According to r2SCAN with HSE06 band edges, a lithium interstitial in Sc$_2$S$_3$ [Fddd] (in the growth that favours it most) has a defect formation energy E^f for a mid-gap Fermi level of -0.96 eV.